Simulation summary

Rh(hfac)(CO)$_{2}$(ads) → Rh(CF$_{3}$C(O)CC(CF$_{3}$)O)(CO)$_{2}$(ads) + H(ads) on Rh(211) bearing 5.6 Al atoms per square nanometre, 1.78 nm² cell, hfac: hexafluoroacetylacetonate; rev-vdW-DF2 (remark: the barrier may be too low, as DFT didn't follow the whole path); transition-state C–H bond length for the bond being broken: 1.51 Å; imaginary frequency of the transition state (magnitude, rigid slab): 806 cm^-1; net QTAIM charge on the adsorbate in the transition state: -2.55 e; E$_{ZPE}$(TS) − E$_{ZPE}$(IS): -0.22 eV
loss of one H atom from adsorbed HCN to the Pt(111) surface, leaving CN* and H*; rev-vdW-DF2; transition-state C–H bond length for the bond being broken: 1.35 Å; imaginary frequency of the transition state (magnitude, rigid slab): 571 cm^-1; net QTAIM charge on the adsorbate in the transition state: -0.31 e; E$_{ZPE}$(TS) − E$_{ZPE}$(IS): -0.16 eV
reaction Ir(EtCp)(CO)2* → Ir(cyclo[C(CHCH3)CHCHCHCH])(CO)2* + H* on Ir(111) precovered with 1.9 (EtCp) per nm², lateral cell area: 1.61 nm²; rev-vdW-DF2; transition-state C–H bond length for the bond being broken: 1.69 Å; imaginary frequency of the transition state (magnitude, rigid slab): 336 cm^-1; net QTAIM charge on the adsorbate in the transition state: -0.42 e; E$_{ZPE}$(TS) − E$_{ZPE}$(IS): -0.17 eV
CH$_{3}$OH(ads) → CH$_{2}$OH(ads) + H(ads) on Ru(0001) at a CH$_{2}$CHCH$_{2}$ precoverage of 2.9 nm⁻², lateral cell area: 1.02 nm²; rev-vdW-DF2; transition-state C–H bond length for the bond being broken: 1.48 Å; imaginary frequency of the transition state (magnitude, rigid slab): 965 cm^-1; net QTAIM charge on the adsorbate in the transition state: -0.20 e; E$_{ZPE}$(TS) − E$_{ZPE}$(IS): -0.14 eV